Simulation summary

Formula; System; Theory; Remark; ΔE_ads for the molecularly adsorbed state (negative = stable) [eV]
W(110) (clean surface); "MoCl5 adsorbed on a full inhibitor layer of phenylphosphonic acid (bound by PhPO3H2 → PC6H6O3* + ½ H2; 2.0 per nm²), less one molecule per cell,, supercell area of 1.48 nm²"; optB88-vdW//r2SCAN+rVV10; not checked against measurements; -6.06
TiN(111), with a full layer of O in the places of the next N, and H on one O in three; (benzene)(1,3-cyclohexadiene)ruthenium adsorbed, 0.93 nm² cell; optB88-vdW//r2SCAN+rVV10; not checked against measurements; -1.05
amorphous HfO₂ surface with an OH density of 6.7 nm⁻²; "H2O adsorbed on a full inhibitor layer of isopropanol (bound by iPrOH + OH* → C3H7O* + H2O; 5.0 per nm²), supercell area of 1.19 nm²"; HSE06-D3(BJ)//r2SCAN+rVV10; "r2SCAN+rVV10 missed its lab check on layers' densities and losses; one patch of a glass that a learned potential made"; -0.71
Si(100)-(2×1), with one H on each dimer atom, carrying the product of RuO4 → RuO3* + O* (with further changes of bonds, opening one of the surface's Si-Si bonds, with one of its O inserted into a bond of the surface); H2 adsorbed, supercell area of 1.18 nm²; optB88-vdW//r2SCAN+rVV10; "not checked against measurements; the precursor's own reaction is doubtful; the reference surface relaxed to a lower form"; -0.09
Ru(0001) (clean surface); "tricarbonyl(trimethylenemethane)ruthenium adsorbed on a full inhibitor layer of butylsilane (bound by SiH3(nBu) → SiC4H10* + H2; 6.3 per nm²), supercell area of 1.57 nm²"; r2SCAN+rVV10; "not checked against measurements; the reference layer relaxed to a lower form"; -0.39
Cl- and NH-capped β-Si₃N₄(0001) (6.0 and 6.0 sites/nm², respectively); tricarbonyl(trimethylenemethane)ruthenium adsorbed, supercell area of 1.50 nm²; rev-vdW-DF2//r2SCAN+rVV10; not checked against measurements; -0.32
amorphous SiO₂ with adsorbed O-Co(CO)₂* (OH density 4.1 per nm²) from the reaction of CpCo(CO)2 with O-H* that releases cyclopentadiene; H2 adsorbed, supercell area of 1.45 nm²; HSE06-D3(BJ)//r2SCAN+rVV10; "not checked against measurements; one patch of a glass that a learned potential made; the precursor's own reaction is doubtful; the slab has a lower form"; -0.05
Rh(111) (clean surface); RuO4 adsorbed, supercell area of 0.99 nm²; r2SCAN+rVV10; "a bond of the adsorbed molecule is much longer than in the gas; r2SCAN+rVV10's magnetism here may be an artefact"; -3.52
Cu(111) (clean surface); "tris(dimethylamino)silane adsorbed on a full inhibitor layer of butanethiol (bound by BuSH → C4H9S* + ½ H2; 6.1 per nm²), less one molecule per cell,, supercell area of 1.48 nm²"; optB88-vdW//r2SCAN+rVV10; not checked against measurements; -0.72
Si₀.₅Ge₀.₅(100)-(2×1) with the dangling bond of each dimer atom saturated by one H; SiCl4 adsorbed, supercell area of 1.22 nm²; r2SCAN+rVV10; "not checked against measurements; one random arrangement of the alloy"; -0.32
bare cubic TaN(100), distorted; (cyclopentadienyl)tris(dimethylamido)hafnium adsorbed, 1.54 nm² cell; RPBE//r2SCAN+rVV10; "not checked against measurements; a structure isn't fully relaxed; includes a rearrangement of the surface; its electronic state is in doubt; the ideal slab's distortion is peculiar to this cell"; 0.36